First-principles data

crystal & symmetry & case & method & ΔE relative to the C2 ordered structure (54% unlike pairs) [meV atom⁻¹] \\
\hline
Si$_{2}$SO$_{3}$ & #9 & P1 ordering, 54% unlike pairs & SevenNet-l3i5 (machine-learned potential) & -2.911 \\